At the r2SCAN+rVV10 level, the reaction Si-C + NH3 → Si-NH2 + H-C of one molecule with one Si-C bond in hydrogenated amorphous silicon carbonitride (SiCN:H) with 39% H (modelled as Si36N22C28H54) (at one 1.85 Å bond picked as typical, with the attacked Si bonded to 1 N and 3 C, and the leaving C to 1 H and 3 Si at angles of 104°, 111° and 116° to the bond, with the molecule beside it, before it reacts) (remark: the glass is a bond-switching model) shows a r(Si_attacked–C_leaving) of 1.85 Å, an internuclear distance r between the attacked silicon and the nitrogen of the attacking molecule of 5.65 Å, a d(N_molecule–H_transferred) of 1.02 Å and a C···H distance (leaving atom to transferred atom) of 5.91 Å.
According to r2SCAN+rVV10, the reaction Si-C + H2O → Si-OH + H-C of one molecule with one Si-C bond in amorphous SiC:H with a hydrogen content of 42 at.% (simulation cell Si40C44H60) (at one 1.9 Å bond picked for a low transition state, with the attacked Si bonded to 4 C, and the leaving C to 4 Si at angles of 86°, 121° and 122° to the bond, with the molecule beside it, before it reacts) (remark: the glass is a bond-switching model) has a r(Si_attacked–C_leaving) of 1.91 Å, an internuclear distance r between the attacked silicon and the oxygen of the attacking molecule of 3.26 Å, a d(O_molecule–H_transferred) of 0.97 Å and a C···H distance (leaving atom to transferred atom) of 2.09 Å.